Calculated properties

Compound; Symmetry; Theory; Remark; Mixing enthalpy with respect to P-4m2 Y₂Ni₄GaGe₃ and P-4m2 Y₂Ni₄AlGe₃ [meV per atom]
ordered Y₂Ni₄Al₀.₅Ga₀.₅Ge₃; I-42m, no. 121; DFT (LDA); doubtful: it includes the strain energy of another functional's geometry; -0.690